First-principles data

* intermetallic Fe3Al5 (#123), (110) surface plane, 6.2 Å thick film: DFT (PBEsol) net spin moment 0.43 μB per atom
* lanthanum iron oxide (LaFeO3) (#62), sulfur atom occupying an oxygen lattice site (S_O) (5-fold site), site fraction 1/24: HSEsol (remark: doubtful) total spin moment ms of the cell 32 μ_B
* barium palladium silver antimonide (Ba2PdAg3Sb4) (#115), cadmium atom occupying a silver lattice site (Cd_Ag) (4-fold site), site fraction 1/12: r2SCAN meta-GGA lattice parameter a 4.853 Å, lattice constant c 11.36 Å, mean dopant–neighbour distance over the 4 closest atoms 2.839 Å, change in average atomic volume 0.436 %
* calcium copper phosphide (CaCu2P2) (#129): vdW-DF density of states N(E) averaged over approximately EF ± 0.4 eV 0.307 states/eV per atom
* NbTi2CN2 (#107), (110) surface plane, 8.6 Å thick film: r²SCAN+SOC work function 3.03 eV
* intermetallic MgHf3Pt2 (#26), (110) surface plane, 7.8 Å thick film: MS1 work function 3.53 eV
* Sr4PSe2 (#11): r2SCAN meta-GGA density of states N(E) averaged over approximately EF ± 0.4 eV 0.414 states/eV per atom
* Ti2Co2Pd (P4/mbm), (100) surface, 13.5 Å film: PET-OMat-S (machine-learned potential) specific surface energy 1.96 J m-2